Computed values

compound & space group & case & method & remark & result \\
\hline
ScCsBr₂Cl & #123 & ε_biax = +1.5% in the (110) plane & PBEsol & - & electronic density of states near the Fermi level (within about 0.2 eV) 0.542 states/eV per atom; strain energy Es 2.250 meV per atom; average of the two in-plane principal stresses (tension taken as positive) 0.865 GPa \\
zinc silicon nitride & #156 & [0001] axis strained uniaxially by -0.5% & PBEsol & - & length of lattice vector a 3.047 Å; c 5.184 Å; density ρ 4.840 g/cm³; average nearest-neighbour interatomic distance 1.779 Å; shortest Si nearest-neighbour distance 1.653 Å; distance from Si to its farthest first-shell neighbor 1.653 Å \\
SnC₂O₆ & #5 & - & WC & - & electron effective mass 0.67 m0 \\
ordered In₀.₅Al₁.₅O₃ & #146 & ε_biax = +2% in the (0001) plane & PBEsol & without LO-TO splitting & ω_max(Γ) 674 cm^-1 \\